Computed values

Compound	Symmetry	System	Theory	Remark	Defect formation energy [eV]
Al1 Pt2 Y1	R-3m, #166	neutral Al_Pt, 32-atom cell, μi = μi(pure element)	r2SCAN+SOC	doubtful: it includes the strain energy of another functional's geometry	1.0
ordered ZnS0.25Te0.75	R3m, #160	neutral Zn_Te (site 3 of 3), 32-atom cell, μi = μi(pure element)	HSE06	doubtful: it includes the strain energy of another functional's geometry	4.0